## arsenic triselenide, ultrathin sheet
r²SCAN results
EA: 4.21 eV